Simulation summary

According to r2SCAN with HSE06 band edges, a hafnium interstitial (Hf_i) in perovskite calcium hafnium sulfide (under the most favorable growth conditions for the defect) (remark: further charges may be stable) has a formation energy with Fermi level at valence band top (charge +4) of -4.25 eV, a formation energy with Fermi level at valence band top (charge +3) of -2.67 eV, a formation energy with Fermi level at valence band top (charge +2) of -0.81 eV, a formation energy with Fermi level at valence band top (charge +1) of 1.32 eV and a formation energy with Fermi level at valence band top (charge 0) of 3.64 eV. At the r2SCAN+rVV10 with HSE06 band edges level, an arsenic interstitial (As_i) in wurtzite indium monoarsenide (under the most favorable growth conditions for the defect) shows a formation energy with Fermi level at valence band top (charge +1) of 2.15 eV, a formation energy with Fermi level at valence band top (charge 0) of 2.52 eV and a formation energy with Fermi level at valence band top (charge -1) of 3.40 eV.